First-principles data

1. Ba2ZnS3 [Pnma], -1.5% biaxial strain in the (001) plane: PBE hole mass (harmonic mean over directions) 0.774 m_e, energy relative to the unstrained cell 3.238 meV/atom, mean in-plane stress, positive in tension -1.218 GPa
2. ordered SnS1.4Se0.6 [P3m1, trigonal]: PBE+D3(BJ) hole mass (harmonic mean over directions) 0.567 m_e
3. RbBSe3 [P21/c], -0.8% biaxial strain in the (100) plane: r2SCAN+D3(BJ) hole mass (harmonic mean over directions) 1.141 m_e
4. Nb2O5 [Cm, monoclinic]: r2SCAN hole mass (harmonic mean over directions) 1.996 m_e
5. AgAlSSe [Cc, monoclinic]: SCAN hole mass (harmonic mean over directions) 0.597 m_e
6. LiGeNbO5 [Pnma, orthorhombic], uniaxial strain ∥ [100]: -1.5%: PBE (remark: doubtful) hole mass (harmonic mean over directions) 2.646 m_e
7. Zn6SeTe5 [P3m1, trigonal]: LDA hole mass (harmonic mean over directions) 0.194 m_e
8. SnZnSi2O6 [C2/c], +2.25% biaxial strain in the (100) plane: r2SCAN (remark: doubtful) hole mass (harmonic mean over directions) 5.225 m_e